Calculated properties

compound, space group, method, result
CsMn4Cl9, I41/a, r2SCAN+U+rVV10, elastic constant (C11) 38.1 GPa; elastic constant (C12) 13.8 GPa; elastic constant (C13) 17.8 GPa; elastic constant (C33) 33.7 GPa; elastic constant (C44) 15.5 GPa; elastic constant (C66) 12.0 GPa
CuCr4VSe8, F-43m, r2SCAN, other spins edge below the valence band top 0.34 eV; other spins edge above the conduction band bottom 0.95 eV
monoclinic RbNaScF5, C2/c, r2SCAN shifted to the HSE06 gap, refractive index at 589 nm (at 5° from c) 1.39; refractive index at 589 nm (along b) 1.42; refractive index at 589 nm (nearly perpendicular to the bc plane) 1.42
MgPdPtAg, Pmmm, r2SCAN, elastic constant (C44) 71.5 GPa; elastic constant (C55) 77.0 GPa; elastic constant (C66) 83.2 GPa
CaRh6Se8, R-3, HSE06, calculated band gap 0.0 eV
trigonal Hf2Cu4ZnAl, P-3m1, r2SCAN, colour CIELAB (L*) 75; colour CIELAB (a*) -2; colour CIELAB (b*) 0.00; colour CIELAB (C*) 2
tetragonal Zr4IrCu, I422, r2SCAN, plasma frequency 2.55 eV; rms Fermi velocity 2.14 ×10⁵ m/s; resistivity times mean free path 18.2 ×10⁻¹⁶ Ω m²; lowest plasma frequency 2.41 eV; highest plasma frequency 2.81 eV; resistivity times mean free path along best axis 15.9 ×10⁻¹⁶ Ω m²
tetragonal Sc2Pd9Cu, P4/mmm, r2SCAN, "electrons per atom (filled shells, Sc 3d) 1.7; band centre from the Fermi level (filled shells, Sc 3d) -2.70 eV; electrons per atom (filled shells, Pd 4d) 9.3; band centre from the Fermi level (filled shells, Pd 4d) -2.72 eV; electrons per atom (filled shells, Cu 3d) 9.8; band centre from the Fermi level (filled shells, Cu 3d) -2.09 eV"